Simulation summary

Task: estimate the PBE0-D3(BJ)//ωB97X-D3(BJ) result for the gas-phase dissociative ionization e⁻ + CuCl(vtms) → Cu(vtms)⁺ (rearranged) + Cl + 2 e⁻ (vtms: vinyltrimethylsilane) (remark: not checked against measurements).
Answer: thermochemical onset at 0 K 10.51 eV

Q: What does ωB97X-D3(BJ) give for the reactant-side complex (gas-phase oxidative addition, Pt(CH3)2 + H2O → PtH(CH3)2(OH)) (spin-zero state)?
A: The scissile O–H bond distance is 0.97 angstrom, the Mayer bond order (MBO) of the O–H bond cleaved during the reaction is 0.97, the r_Pt–O (bond formed during the reaction) is 2.28 angstrom, the Mayer bond order for the platinum–oxygen bond established in the course of the reaction is 0.21, the r_Pt–H (bond formed during the reaction) is 2.72 angstrom and the Mayer bond order for the platinum–hydrogen bond established in the course of the reaction is 0.00.